Ru2FeGa (Fm-3m) was studied in r2SCAN, where its density equals 10.32 g/cm³, its cohesive energy equals 5.25 eV/atom and its states at Fermi level equals 0.645 per eV per atom. Ba2LaBiO6 (P21/c) was studied in PBE, where its density equals 6.85 g/cm³, its energy above competing phases equals -64 meV/atom and its cohesive energy equals 5.29 eV/atom. Y2Cr3O12 (R32) was studied in r²SCAN+U, where its density equals 2.61 g/cm³. Lu4BC5 (P4/mmm) was studied in r2SCAN, where its density equals 9.82 g/cm³, its energy above competing phases equals 72 meV/atom, its cohesive energy equals 6.66 eV/atom and its states at Fermi level equals 0.23 per eV per atom.